Computed values

Q: What does HSE06-D3//r2SCAN+rVV10 give for Mn(MeCp)(CO)3 adsorbed on α-cristobalite SiO2(101) with 4.9 single silanols per nm² (coverage 0.61 per nm², intact) (remark: the same calculation in r2SCAN+rVV10 missed its lab check)?
A: The E_ads (negative for stable adsorption) is -0.77 eV.

Task: estimate the RPBE-D3//r2SCAN+rVV10 result for atomic S adsorbed on hydroxylated monoclinic ZrO2(-111), with 4.5 bridging OH per nm² (coverage 0.75 per nm²) (remark: not checked against measurements).
Answer: E_ads (negative for stable adsorption) -2.00 eV